First-principles data

Q: What does HISS give for a (010)-oriented monoclinic Li₃SbNi₂O₆ surface [C2/m] (film 8.9 angstroms in thickness)?
A: The net spin moment is 0.3 Bohr magnetons per atom.

Q: What does r²SCAN give for selenium on the arsenic site in trigonal In₂GaP₂As [P3̄m1] (on 1 of 4 sublattice sites)?
A: The ΔE_sub is -1.2 eV.

Task: estimate the PBEsol result for a neutral Cu vacancy (next to 3 Al and 9 Cu) in Ag3Cu2Al3 [P3m1] (32-atom cell).
Answer: mean density of states in a window of roughly ±0.4 eV centred on EF 0.304 states/eV per atom

Q: What does PBEsol+DMFT give for a (112̄0)-oriented hexagonal KCrO₂ surface [P6₃/mmc] (film 4.6 angstroms in thickness) (remark: not the ground state)?
A: The largest screened d-shell local moment in the paramagnetic phase is 2.942 μ_B and the largest instantaneous d-shell magnetic moment is 3.082 μ_B.

Task: estimate the r²SCAN result for trigonal Co₃CuAl₂ [P3m1].
Answer: net spin moment 0.8 Bohr magnetons per atom

Task: estimate the PET-OMat-S (machine-learned potential) result for Cu substituting for Mn (site 1 of 2) in YScMn2CSi2 [Cm] (1 in 8).
Answer: ΔE_sub 0.9 eV

Task: estimate the B3LYP result for Br substituting for Cl (site 1 of 2) in Bi2STeCl2 [P3m1] (1 in 8).
Answer: computed widest band gap in the vicinity of the Fermi level 1.902 eV and computed E_gap (HOMO-LUMO) 1.902 eV

Q: What does LDA give for monoclinic LaZn₅Ga₇ [C2] (remark: doubtful)?
A: The mean density of states in a window of roughly ±0.4 eV centred on EF is 0.351 states/eV per atom.

Task: estimate the r²SCAN result for tetragonal Pd₂Au₂Al [I4/mmm].
Answer: mean density of states in a window of roughly ±0.4 eV centred on EF 0.292 states/eV per atom

Q: What does r²SCAN give for K substituting for Na in Na2B2Se7 [P-1] (1 in 8)?
A: The ΔE_sub is -0.5 eV.

Q: What does SevenNet-0 (machine-learned potential) give for vanadium on the manganese site (site 1 of 3) in rhombohedral MnGa [R3̄m] (on 1 of 13 sublattice sites)?
A: The ΔE_sub is -0.6 eV.

Task: estimate the AM05 result for a neutral selenium-on-zinc antisite defect (site 2 of 3) in rhombohedral CdZn₅S₅Se [R3] (24-atom simulation cell, with respect to the elemental phases) (remark: doubtful: it includes the strain energy of another functional's geometry).
Answer: energy of formation 3.2 eV